TASK predicts that oxygen on the nitrogen site near the SiO2/Si3N4 interface (0.5 Å from interface 2 in a-Si3N4, coordinated by 3 Si) (remark: one site in one model; the same calculation in HSE06 missed its lab check) has a (+1/0) charge transition level above the VBM of amorphous Si3N4 of 1.82 eV and a (0/-1) charge transition level above the VBM of amorphous Si3N4 of 2.36 eV.